DFT results

| Formula | Symmetry | System | Theory | Remark | Result |
|---|---|---|---|---|---|
| Sr5InAl8 | R-3m | - | DFT-r2SCAN | - | electronic density of states near the Fermi level (within about 0.4 eV) 0.423 states/eV per atom |
| Ti2Pd3 | C2/m | - | HSEsol | - | electronic density of states near the Fermi level (within about 0.4 eV) 0.479 states/eV per atom |
| AgCuFe2O4 | P-6m2 | Cd substituting for Ag, 1 in 4 | DFT-PBEsol | doubtful: it relaxed to a cell whose proportions differ from the given one's by over 8% | electronic density of states near the Fermi level (within about 0.4 eV) 0.670 states/eV per atom; electron spin polarization in an energy window around EF -73.21 %; net spin magnetization integrated over the cell 9.136 Bohr magnetons; largest local magnetic moment (spin contribution) 1.065 Bohr magnetons |
| WPd3Cu2 | P4/mmm, No. 123 | - | DFT-r2SCAN | - | electronic density of states near the Fermi level (within about 0.4 eV) 0.589 states/eV per atom |
| Ti5Cu3 | P4/mmm, No. 123 | - | r2SCAN+rVV10 | - | electronic density of states near the Fermi level (within about 0.4 eV) 0.840 states/eV per atom |
| Mg6AuBi2 | P-62m, No. 189 | point defect Mg_Bi^{×}, 27-site supercell | PBEsol+SOC | - | electronic density of states near the Fermi level (within about 0.4 eV) 0.312 states/eV per atom |
| VMnRuCo | F-43m, No. 216 | point defect Cu_Mn, 1/8 substitution | DFT-PBEsol | - | electronic density of states near the Fermi level (within about 0.4 eV) 0.831 states/eV per atom; electron spin polarization in an energy window around EF 37.62 %; net spin magnetization integrated over the cell 32.85 Bohr magnetons; largest local magnetic moment (spin contribution) 3.051 Bohr magnetons |
| Sc4Au3Sn | R-3m, No. 166 | - | MS-B86bl | - | electronic density of states near the Fermi level (within about 0.4 eV) 0.656 states/eV per atom |
| Mg2Au4Sn | C2/m | neutral Mg-on-Sn antisite, 42-atom cell | DFT-PBEsol | - | electronic density of states near the Fermi level (within about 0.4 eV) 0.304 states/eV per atom |
| Hf5ZrC4N2 | P3m1, No. 156 | point defect P_C (site 1 of 4), 1/16 substitution | vdW-DF2 | - | electronic density of states near the Fermi level (within about 0.4 eV) 0.194 states/eV per atom |
| Cr3Si-type Mo3Si | - | point defect Ir_Mo, 1/24 substitution | SCAN+rVV10 | - | electronic density of states near the Fermi level (within about 0.4 eV) 0.491 states/eV per atom |
| FeNi2W | P4/mmm, No. 123 | - | TM | - | electronic density of states near the Fermi level (within about 0.4 eV) 0.779 states/eV per atom |
| Ta4VC4 | I4/m | - | DFT-PBEsol | - | electronic density of states near the Fermi level (within about 0.4 eV) 0.395 states/eV per atom |
| NbRhCo4 | F-43m, No. 216 | point defect Rh_Nb^{×}, 24-site supercell | DFT-HSE06 | - | electronic density of states near the Fermi level (within about 0.4 eV) 0.481 states/eV per atom; electron spin polarization in an energy window around EF -31.39 %; net spin magnetization integrated over the cell 30.93 Bohr magnetons; largest local magnetic moment (spin contribution) 2.125 Bohr magnetons |
| Ba2Mg6Ga3 | P31m | neutral Ga vacancy, 33-atom cell | DFT-r2SCAN | - | electronic density of states near the Fermi level (within about 0.4 eV) 0.605 states/eV per atom |
| Mo2Ga2C | P63/mmc, No. 194 | - | DFT-PBEsol | - | electronic density of states near the Fermi level (within about 0.4 eV) 0.406 states/eV per atom; Hill shear modulus 92.24 GPa; modulus of elasticity (Hill average) 234.2 GPa; elastic modulus C11 270.4 GPa; elastic modulus C12 77.36 GPa; elastic modulus C13 122.8 GPa |